compound  symmetry  functional  lowest optical-branch frequency at the BZ center (negative for an imaginary mode) [cm^-1]
Pt3Pd  I4/mmm  DFT-PBEsol  113.5